Q: What does r2SCAN+rVV10 give for Ru2P2Se in Pmn21 (remark: the magnetic order is undecided)?
A: The net spin moment is 0.03 Bohr magnetons per atom.

Task: estimate the DFT (r2SCAN) result for the (011) surface of orthorhombic Mn2B in Fddd.
Answer: surface energy γ 2.38 J m⁻²

Task: estimate the PBEsol+DMFT at 600 K with a fixed double counting, paramagnetic result for BaMo4Sb12 in Im-3 (double counting: fixed, kelvin: 600).
Answer: DMFT spectral gap in the paramagnetic state 0.0 eV, DMFT persistent local moment 1.80 μ_B and equal-time local moment from DMFT 2.43 μ_B

Q: What does the RPA on the spins' coupling (on r2SCAN+U's orbitals) give for VO2 in Pca21?
A: The RPA energy gain of ferromagnetic over antiparallel alignment is 12 meV per magnetic atom.

Q: What does r2SCAN+U give for NiSc2O5 in C2/m?
A: The calculated lowest direct bandgap is 1.37 eV.

Task: estimate the DFT (r2SCAN) result for CuV12O30 in C2/m.
Answer: D_calc 3.56 g/cm³, energy relative to competing phases 29 meV atom⁻¹, cohesive energy (E_coh) 5.78 eV/atom and total DOS at the Fermi energy 0.23 per eV per atom

Task: estimate the DFT (r2SCAN) result for the La-Hf-Mo compound LaHf4Mo2 in C2/m, No. 12 (no spin).
Answer: D_calc 11.39 g/cm³, cohesive energy (E_coh) 5.82 eV/atom and total DOS at the Fermi energy 0.87 per eV per atom

Task: estimate the r2SCAN+U result for Ni2Al2O5 (nickel aluminum oxide) in Pmma, No. 51.
Answer: formation enthalpy -2.42 eV/atom

Q: What does DFT (r2SCAN) give for Fe3B2 in P4/mbm?
A: The atomic volume is 8.8 Å^3/atom.

Q: What does DFT (r2SCAN) give for the (11-23) facet of AgGaS2 (silver gallium sulfide) in P63/mmc, No. 194?
A: The surface energy γ is 0.19 J m⁻².

Q: What does DFT (r2SCAN) give for the V-In-Sn compound V9InSn2 in P-3c1, No. 165?
A: The shear modulus G is 66 GPa and the E is 167 GPa.

Q: What does DFT (r2SCAN) give for the La-Zr-Ta compound La3Zr5Ta2 in Pm, No. 6 (remark: the magnetic order is undecided)?
A: The net spin moment is 0.00 Bohr magnetons per atom.